Simulation summary

[PET-MAD-S 1.6 (machine-learned potential)] orthorhombic CdZn2O3 (Imm2), (001)-plane biaxial strain: +0.75%: strain energy = 0.319 meV per atom, direction-averaged in-plane stress σip (positive for tension) = 0.492 GPa
[PET-OMat-S (machine-learned potential)] monoclinic Ag3Cu2NiSn2 (Pm), (001)-plane biaxial strain: -1.5%: strain energy = 2.534 meV per atom, direction-averaged in-plane stress σip (positive for tension) = -1.593 GPa
[SevenNet-0+D3(BJ) (machine-learned potential)] rhombohedral CdMnTe2 (R3m), uniaxial strain ∥ [11-20]: -2.25%, transverse dimensions constant (remark: not the ground state): strain energy = 2.498 meV per atom, tension-positive uniaxial stress = -1.164 GPa
[PET-MAD-S 1.6+D3(BJ) (machine-learned potential)] tetragonal cesium lead iodide (P4/mbm), +2% biaxial strain parallel to (001), zero out-of-plane strain: strain energy = 4.262 meV per atom, direction-averaged in-plane stress σip (positive for tension) = 0.668 GPa
[CHGNet 0.3.0 (machine-learned potential)] MgZn (P63/mmc), -1% biaxial strain in the (0001) plane: strain energy = 0.654 meV per atom, direction-averaged in-plane stress σip (positive for tension) = -0.632 GPa
[DFT-PBE] cubic Tl3NbSe4 (I-43m), (110)-plane biaxial strain: -1%: strain energy = 0.579 meV per atom, direction-averaged in-plane stress σip (positive for tension) = -0.256 GPa
[RPBE] tetragonal ordered Sn0.25Si0.25Ge0.5 (P-4m2), +2% biaxial strain parallel to (001), zero out-of-plane strain: strain energy = 7.835 meV per atom, direction-averaged in-plane stress σip (positive for tension) = 2.248 GPa
[CHGNet 0.3.0 (machine-learned potential)] B1 cesium chloride, uniaxial strain ∥ [111]: +1%: strain energy = 0.155 meV per atom, tension-positive uniaxial stress = 0.112 GPa
[rigid-ion Morse (force field)] monoclinic ScAlSi2O7 (C2), +1.5% biaxial strain parallel to (100), zero out-of-plane strain: strain energy = 6.038 meV per atom, direction-averaged in-plane stress σip (positive for tension) = 5.832 GPa
[PET-OMat-S (machine-learned potential)] alpha-lithium iron phosphate, (001)-plane biaxial strain: -1%: strain energy = 1.293 meV per atom, direction-averaged in-plane stress σip (positive for tension) = -1.960 GPa
[SevenNet-0 (machine-learned potential)] tetragonal La2RuAlO6 (I4/m), (001)-plane biaxial strain: -0.5%: strain energy = 0.439 meV per atom, direction-averaged in-plane stress σip (positive for tension) = -1.231 GPa
[DFT (LDA)] HfZrO4 (Pc), -2% biaxial strain in the (100) plane: strain energy = 11.64 meV per atom, direction-averaged in-plane stress σip (positive for tension) = -7.893 GPa
[PET-OMAD-S (machine-learned potential)] trigonal Ga2AlN3 (P3m1), (10-10)-plane biaxial strain: +1.2%: strain energy = 3.639 meV per atom, direction-averaged in-plane stress σip (positive for tension) = 4.340 GPa
[GFN1-xTB (tight binding)] InGaAlP3 (P3m1), +1.2% shear strain between [1-100] and [0001]: strain energy = 0.298 meV per atom, σ_shear = 0.347 GPa
[SevenNet-0 (machine-learned potential)] orthorhombic MnFePtNi9 (Amm2), (001)-plane biaxial strain: +1.2%: strain energy = 2.998 meV per atom, direction-averaged in-plane stress σip (positive for tension) = 3.477 GPa
[PET-OMat-S (machine-learned potential)] rhombohedral InGaO3 (R32), (0001)-plane biaxial strain: +1.2%: strain energy = 3.272 meV per atom, direction-averaged in-plane stress σip (positive for tension) = 3.754 GPa
[EAM (force field)] orthorhombic TaCoCu (Cmcm), strained +4.5% in shear between [001] and [010]: strain energy = 4.105 meV per atom, σ_shear = 2.196 GPa
[DFT (r2SCAN)] rhombohedral AuIn2Sn2Sb (R3m), (0001)-plane biaxial strain: +2.4% (remark: doubtful): strain energy = 6.083 meV per atom
[GFN1-xTB (tight binding)] orthorhombic ordered Si0.5Ge0.5 (Pnma), uniaxial strain ∥ [010]: +3%: strain energy = 6.757 meV per atom, tension-positive uniaxial stress = 3.066 GPa
[SevenNet-0+D3(BJ) (machine-learned potential)] GaAlN2 (R3m), -0.75% uniaxial strain along [11-20]: strain energy = 0.546 meV per atom, tension-positive uniaxial stress = -2.072 GPa
[DFT (r2SCAN)] hexagonal Mn3Co3AsP2 (P-62m), strained +4.5% in shear between [1-100] and [11-20] (remark: doubtful: it includes the strain energy of another functional's geometry): strain energy = 7.388 meV per atom
[PBE+D3(BJ)] trigonal ordered AlSe0.5S0.5 (P3m1), +1.6% biaxial strain parallel to (0001), zero out-of-plane strain: strain energy = 4.445 meV per atom, direction-averaged in-plane stress σip (positive for tension) = 1.943 GPa
[PET-OMat-S (machine-learned potential)] rocksalt europium sulfide, uniaxial strain ∥ [111]: -1.6%: strain energy = 1.410 meV per atom, tension-positive uniaxial stress = -1.097 GPa
[PET-MAD-S 1.6 (machine-learned potential)] hexagonal Ru9Pt (P-6m2), (10-10)-plane biaxial strain: -0.5%: strain energy = 1.180 meV per atom, direction-averaged in-plane stress σip (positive for tension) = -2.747 GPa